crystal & space group & case & theory & result \\
\hline
Y$_4$Hf$_4$Zn$_7$Cd & I4/mmm, No. 139 & dopants close together & r2SCAN & density of states within about 0.4 eV of the Fermi level 0.627 states/eV per atom; interaction energy of the pair (negative for attraction) -0.062 eV \\
rhombohedral bismuth ferrite & R3c, No. 161 & Hf atom occupying a Bi lattice site, 1 of 6 replaced & r2SCAN & calculated widest gap near the Fermi level 1.721 eV; calculated gap between filled and empty levels 0.000 eV \\
TiCoGa2 & - & (001) film, about 9 Å thick (on the ordered crystal's own axes), with In for the outermost Ga & r2SCAN & work function 3.93 eV \\
marcasite-type ruthenium dinitride (100) surface & - & slab thickness = 6.1 Å & HSEsol+SOC & density of states within about 0.2 eV of the Fermi level 0.422 states/eV per atom \\